Simulation summary

1. ScAuGe (space group F-43m), +1.6% uniaxial strain along [111], other dimensions held: GW (G0W0 from HSE06) theoretical smallest direct gap 1.014 eV
2. HfPb2GeO8 (space group Immm, No. 71), at the lattice parameters of HfSn2GeO8: TASK theoretical smallest direct gap 2.012 eV
3. ZnIn6SiN8 (space group P-42m, No. 111): HISS+SOC theoretical smallest direct gap 1.607 eV
4. CsRbTe (cesium rubidium telluride) (space group F-43m, No. 216): HSE06 theoretical smallest direct gap 2.909 eV